First-principles data

compound	case	functional	remark	adsorption energy (negative if bound) [eV]
NH3 adsorbed on Ru(0001), with a full layer of H in fcc hollows	coverage 0.99 per nm², intact	rev-vdW-DF2	not checked against measurements	-0.33
AlCl3 adsorbed on CH3-terminated Si(111), with one CH3 on each top Si atom	adsorbed without dissociation, 0.87/nm²	RPBE-D3//r2SCAN+rVV10	not checked against measurements; counts from the monomer, though the vapour can be largely dimers	-0.50
W(110) with adsorbed HCl and no other surface species or termination layer	undissociated, 0.88 molecules/nm²	rev-vdW-DF2	the same calculation in r2SCAN+rVV10 missed its lab check; at best metastable, as a reacted form is lower in r2SCAN+rVV10	-0.34
NEt3 adsorbed on bare Co(0001)	undissociated, 1.19 molecules/nm²	rev-vdW-DF2	the same calculation in r2SCAN+rVV10 missed its lab check	-0.91